First-principles data

## a-Si$_3$N$_4$ slab terminated by NH$_2$ (4.3 nm⁻²) and NH (4.3 nm⁻²), reaction N-[C6H12BO2]* + MoO2Cl2 → N-MoOCl2(O[C6H12BO2])* at a full inhibitor layer of pinacolborane (bound by HBpin + H* → BC6H12O2* + H2; 1.7 per nm²), less one molecule per cell,, 1.16 nm² supercell
r²SCAN+rVV10 results
remark: one patch of a glass that a learned potential made; the slab has a lower form
Bader charge of the reacting N atom at the transition state: -2.01 e
Bader charge of the reacting B atom at the transition state: 2.39 e
Bader charge of the reacting Mo atom at the transition state: 2.51 e
Bader charge of the reacting O atom at the transition state: -1.28 e